compound  symmetry  system  method  adsorption energy E_ads of CO calculated using HSE06 with the D4 dispersion correction [eV]
Br1 Mo1 S1  F-43m, cubic  (100) surface  the study of adsorption in HSE06+D4 (starting from r2SCAN's structures)  -1.34
Ag1 Cu1 Hg1 I4  I-4, tetragonal  (001) surface  the study of adsorption in HSE06+D4 (starting from r2SCAN's structures)  -0.65